DFT results

Compound	Symmetry	System	Method	Remark	E_f [eV]
AsIn6Sb5	Amm2	neutral Sb-on-In antisite defect (Sb(In)) (site 2 of 4), 24 atoms per supercell, pure elements as reference	GGA-PBEsol	-	0.3
Al5PdY	P4/mmm	neutral missing Pd atom (v(Pd)), 28 atoms per supercell, pure elements as reference	HSE	doubtful: it includes the strain energy of another functional's geometry	3.6
CdSn4Te5	I4/mmm	neutral missing Te atom (v(Te)) (next to 1 Cd and 5 Sn), 50 atoms per supercell, pure elements as reference	MACE-MPA-0 (machine-learned potential)	-	1.4
AgCa2F8La	I4/mmm	neutral Ag-on-Ca antisite defect (Ag(Ca)), 24 atoms per supercell, pure elements as reference	LDA	doubtful: it includes the strain energy of another functional's geometry	9.1
SSe3SnTi	P3m1	neutral missing Sn atom (v(Sn)) (next to 6 Se), 36 atoms per supercell, pure elements as reference	rVV10	-	3.4
Hg5S6Zn	P3m1	neutral missing S atom (v(S)) (site 2 of 6), 36 atoms per supercell, pure elements as reference	r²SCAN	-	1.3
Zn5SSe2Te2	Cm	neutral Zn vacancy (next to 1 S and 3 Se), 30-atom cell, from the pure elements	r²SCAN+D4	-	3.3
IrAsTe	P21/c	neutral As-on-Te antisite, 24-atom cell, from the pure elements	PET-OMat-S (machine-learned potential)	-	0.2